{"formula": "H4MnAs3NS6", "sg": "R3", "case": "+2.25% biaxial strain in the (0001) plane, other dimensions held", "xc": "HSE06 hybrid DFT", "magnetization M [Bohr magnetons per atom]": 0.33}